Calculated properties

melt-quenched amorphous InGaZnO4 (quench rate 270 K/ps), Ga atom (bonded to 4 O; 3.56 Å from the defect) at an O vacancy holding one H (charge -1; as H on metal; the missing O was bonded to 2 In, 1 Ga and 1 Zn; nearest metals In at 1.9 Å, Ga at 1.9 Å, Zn at 2.0 Å, In at 2.7 Å and Ga at 3.6 Å) / r2SCAN (remark: not checked against measurements; a learned potential made the glass; it may ionize in a larger cell; metals trap two of the electrons, and in HSE06 such forms are almost never as stable as charge +1; without the cell's charged background, about 0.2 eV higher per unit of positive charge; with the core hole its sign may differ) / initial-state Ga 1s binding-energy shift (relative to its element's mean in the defect-free film) -0.05 eV / initial-state Ga 1s binding-energy shift (relative to the same atom without the defect) -0.14 eV